Task: estimate the transition-state theory on r²SCAN+rVV10 (no better than guessing on published processes) result for the initial uptake of MoCl5 after the inhibitor pyridine (100 Pa; a layer with a one-molecule gap in each cell wherever it stays) on bare Mo(110) against ZrO₂(1̄11) (monoclinic, hydroxylated, 4.5 bridging OH per nm²) (precursor supplied at 10 Pa) (remark: this method missed its lab check on sticking probabilities; first steps on ideal surfaces, not a film's selectivity; this approach missed its lab check on selectivity; uptake on Mo(110) may be too high; uptake on ZrO2 may be too high).
Answer: log10 of the uptake rate ratio of Mo(110) to ZrO₂ at 250 °C 0.0, log10 of the uptake rate ratio of Mo(110) to ZrO₂ at 400 °C 0.0 and log10 of the uptake rate ratio of Mo(110) to ZrO₂ at 550 °C 0.0